First-principles data

hexagonal Tc(0001)/cubic RuSi(110) was studied in r2SCAN+rVV10 (remark: this method failed a lab check: work of separation), where its ideal work of separation (W_sep) equals 4.35 J/m².
cubic ZrB₁₂(100)/orthorhombic Cs₂Se₃(010) was studied in r2SCAN+rVV10 (remark: this method failed a lab check: work of separation), where its ideal work of separation (W_sep) equals 0.74 J/m².
orthorhombic ScAlN₂(110) [wurtzite (10-10)]/trigonal BeF₂(101̄0) was studied in r2SCAN+rVV10, where its ideal work of separation (W_sep) equals 1.94 J/m², its d_min (film–substrate) equals 1.68 Å and its interface dipole potential equals -2.43 eV.
cubic RuAl(111)/cubic ZrO₂(111) was studied in r2SCAN+rVV10 (remark: this method failed a lab check: work of separation), where its ideal work of separation (W_sep) equals 1.85 J/m².
cubic ScPtSb(100)/cubic Ge(100) was studied in r2SCAN+rVV10, where its ideal work of separation (W_sep) equals 1.61 J/m², its d_min (film–substrate) equals 2.42 Å and its interface dipole potential equals -0.36 eV.
Ag(001) on a Pt-terminated PtCoO₂(0001) (delafossite type) substrate was studied in r2SCAN+rVV10, where its separation work equals 3.66 J/m², its effective work of adhesion min(W_sep, 2γ_metal) equals 2.59 J/m², its contact angle θ equals 0 ° and its interfacial distance equals 2.29 Å.
P63/mmc Os(0001) on P42/nmc HfO2(101) was studied in r2SCAN+rVV10 (remark: this method failed a lab check: work of separation), where its ideal work of separation (W_sep) equals 1.53 J/m².
L12 VRh₃(110)/half-Heusler HoNiSb(110) was studied in r2SCAN+rVV10 (remark: this method failed a lab check: work of separation), where its ideal work of separation (W_sep) equals 3.59 J/m².